With r²SCAN, we obtain for PtGe in P63/mmc a net moment of 0.00 μB/atom.

With r2SCAN+rVV10, we obtain for Sn<sub>4</sub>SI<sub>6</sub>(001) in C2/m, #12 a surface energy of 0.19 J/m2.